First-principles data

Task: estimate the PBEsol result for CSi2(11-20) [P3m1] (9.6 Å film).
Answer: workfunction 4.42 eV